DFT results

monoclinic In2Si2O7 [P21/m], uniaxially strained by +1.5% along [100] by optB88-vdW => m_e* 0.33 m_0
monoclinic C4H10 [P21/c], P = 2 GPa by rVV10 (remark: doubtful) => m_e* 1.74 m_0
mixed-valence perovskite CsAuBr3, biaxially strained by -1.6% in the (001) plane by PBEsol (remark: doubtful: the gap is so narrow that the bands may be inverted) => m_e* 0.08 m_0
trigonal NaGeBiTe3 [P3m1] by HSE06 => m_e* 0.18 m_0
Ag2HgSiSeTe3 [P1] by MGGAC => m_e* 0.28 m_0
tetragonal ordered Zr0.75Ti0.25O2 [I-42m], biaxially strained by -0.8% in the (001) plane by HSE06 (remark: doubtful) => m_e* 2.75 m_0
monoclinic Sr3WO6 [C2/m], biaxially strained by -1% in the (010) plane by MS2 => m_e* 0.95 m_0
CuAl2AsSe2 [I-4m2] by HSE06 => m_e* 0.21 m_0
C4H8N12S6 [P21/c] by r²SCAN+D3(BJ) => m_e* 2.44 m_0
triclinic C6H2B2Cl2O4 [P-1] by vdW-DF2 (remark: doubtful) => m_e* 3.06 m_0
hexagonal CsY2TlTe4 [P-6m2], biaxially strained by +2.4% in the (0001) plane by PBEsol => m_e* 0.51 m_0
C2H6IAs [Pbca] by rVV10 => m_e* 1.04 m_0
C6H8Br4Hg2N2 [P-1], on the lattice of C6H8Cl4Hg2N2 by r²SCAN+D3(BJ) => m_e* 1.06 m_0
cubic perovskite KNbO3, P = 16 GPa by MVS => m_e* 0.40 m_0
NaAgMnTe2 [Cm], at 1 GPa by r²SCAN => m_e* 1.10 m_0
monoclinic C12H14N2O2Se4 [P21/c] by LDA => m_e* 2.69 m_0